Calculated properties

NbCu2 in P63/mmc, (10-10) surface, 8.4 Å film by r²SCAN => average nearest-neighbor distance 2.487 angstrom, geometric slab thickness excluding atomic radii 7.021 angstrom, shortest interatomic distance d$_{min}$ 2.358 angstrom
monoclinic Hf$_{3}$Co$_{2}$Ge$_{4}$ in C2/m, (010) surface, 4.0 Å thick film by GGA-PBEsol => average nearest-neighbor distance 2.424 angstrom, geometric slab thickness excluding atomic radii 2.554 angstrom, shortest interatomic distance d$_{min}$ 2.325 angstrom
monoclinic CdMg$_{2}$Te$_{3}$ in Cc, (010) surface, 13.7 Å thick film by HSE => average nearest-neighbor distance 2.770 angstrom, geometric slab thickness excluding atomic radii 11.83 angstrom, shortest interatomic distance d$_{min}$ 2.729 angstrom
orthorhombic Al$_{2}$CuIr in Cmme, (110) surface, 6.4 Å thick film by r²SCAN => average nearest-neighbor distance 2.511 angstrom, geometric slab thickness excluding atomic radii 4.542 angstrom, shortest interatomic distance d$_{min}$ 2.461 angstrom
monoclinic Pb$_{5}$S$_{2}$SeTe$_{2}$ in C2/m, (010) surface, 8.7 Å thick film by HSE => average nearest-neighbor distance 2.830 angstrom, geometric slab thickness excluding atomic radii 7.279 angstrom, shortest interatomic distance d$_{min}$ 2.719 angstrom
orthorhombic GaIn$_{2}$Te$_{2}$Se in Imm2, (100) surface, 4.2 Å thick film by r²SCAN => average nearest-neighbor distance 2.733 angstrom, geometric slab thickness excluding atomic radii 2.985 angstrom, shortest interatomic distance d$_{min}$ 2.542 angstrom
CoNiCu2 in P3m1, (11-20) surface, 5.0 Å film by GGA-PBEsol => average nearest-neighbor distance 2.374 angstrom, geometric slab thickness excluding atomic radii 3.629 angstrom, shortest interatomic distance d$_{min}$ 2.317 angstrom
rhombohedral Bi$_{8}$AuNi$_{3}$ in R$\bar{3}$, (0001) surface, 11.2 Å thick film by r²SCAN => average nearest-neighbor distance 2.613 angstrom, geometric slab thickness excluding atomic radii 9.936 angstrom, shortest interatomic distance d$_{min}$ 2.507 angstrom
Ti2RuCoSi2(010) in Pmn21, film thickness 12.2 Å by r²SCAN => average nearest-neighbor distance 2.420 angstrom, geometric slab thickness excluding atomic radii 12.02 angstrom, shortest interatomic distance d$_{min}$ 2.301 angstrom
Pd$_{2}$ThGe$_{2}$, (100)-oriented slab, thickness of about 8 Å, with substitution of the outermost Ge by Ga by GGA-PBEsol => average nearest-neighbor distance 2.586 angstrom, out-of-plane distance between the outermost atoms 6.906 angstrom, distance from a substituted site to the nearest host atom in the film 2.487 angstrom
V3Ga2 in P4/mbm, (100) surface, 6.5 Å film by r²SCAN => average nearest-neighbor distance 2.511 angstrom, geometric slab thickness excluding atomic radii 5.614 angstrom, shortest interatomic distance d$_{min}$ 2.501 angstrom
tetragonal Cu$_{9}$Ag in P4/mmm, (110) surface, 7.3 Å thick film by r²SCAN => average nearest-neighbor distance 2.482 angstrom, geometric slab thickness excluding atomic radii 6.167 angstrom, shortest interatomic distance d$_{min}$ 2.451 angstrom
trigonal GeP in P$\bar{3}$m1, isolated sheet, thickness of 2 layers by rev-vdW-DF2 => average nearest-neighbor distance 2.364 angstrom, out-of-plane distance between the outermost atoms 11.90 angstrom, average layer-to-layer distance 7.310 angstrom
BaSrZnP2(010) in Cmc21, film thickness 8.3 Å by HSE => average nearest-neighbor distance 2.686 angstrom, geometric slab thickness excluding atomic radii 6.743 angstrom, shortest interatomic distance d$_{min}$ 2.386 angstrom
monoclinic WNbGe$_{2}$Si$_{2}$ in C2/m, (100) surface, 12.2 Å thick film by r²SCAN => average nearest-neighbor distance 2.601 angstrom, geometric slab thickness excluding atomic radii 10.87 angstrom, shortest interatomic distance d$_{min}$ 2.490 angstrom
NbTa$_{2}$AsP$_{2}$, (010)-oriented slab, ~15 Å slab cut parallel to {10-10} of the hexagonal parent structure, with W occupying the outermost Ta sites by GGA-PBEsol => average nearest-neighbor distance 2.492 angstrom, out-of-plane distance between the outermost atoms 13.52 angstrom, distance from a substituted site to the nearest host atom in the film 2.381 angstrom